When the reaction O-H* + TaCl5 → O-TaCl4* + HCl (first ligand exchange) on amorphous HfO2 with 6.7 OH/nm² (surface supercell of 1.19 nm²) is calculated with HSE06-D3(BJ)//r²SCAN+rVV10 (remark: not checked against measurements; one patch of a glass that a learned potential made), the E(separated products) − E(separated reactants) is -2.32 eV, the overall reaction energy at the best site found, separated reactants to separated products is -2.42 eV, the reaction energy to the adsorbed product state, referenced to the separated reactants, before desorption is -2.92 eV and the energy cost of desorbing the gaseous product from the surface is 0.59 eV.
When the reaction Si-O + HBr → Si-Br + H-O of one molecule with one Si-O bond in SiO2 glass of ordinary density modelled by the bond-switching method (pre-reaction complex at a representative 1.6 Å Si–O bond, attacked Si coordinated by 4 O, leaving O by 2 Si at 155° to that bond) is calculated with r²SCAN+rVV10 (remark: the glass is a bond-switching model), the distance between the attacked Si and the leaving O is 1.59 Å, the distance from the molecule-derived Br to the attacked Si site is 3.81 Å, the separation between the incoming molecule's Br and the transferred H is 1.43 Å and the leaving O–transferred H separation is 2.92 Å.